Within HISS, an N dangling bond (backed by two Si) with added H near the interface of SiO2 on Si3N4 (model 2) (within non-crystalline Si3N4, 1.6 Å from interface no. 2) (remark: one site in one model; a metastable level in HSE06; the glass itself may hold the carrier; a lower structure may be missing; the carrier is trapped on other atoms nearby; the same calculation in HSE06 missed its lab check) is found to have a thermodynamic transition level ε(+1/0) relative to the valence band maximum of amorphous Si3N4 of 0.24 eV.